Task: estimate the r²SCAN result for Sr₂AgIn₃Sn₄ (space group P-4m2, no. 115).
Answer: ΔEf -0.31 eV/atom

Task: estimate the r²SCAN result for K₂TmYO₄ (space group P2/m, no. 10).
Answer: ΔEf -3.06 eV/atom

Q: What does r²SCAN give for Cs₃V₅O₁₄ (space group P31m, no. 157)?
A: The ΔEf is -2.56 eV/atom.

Q: What does r²SCAN give for La4AgAl (space group P21/m)?
A: The ΔEf is -0.23 eV/atom.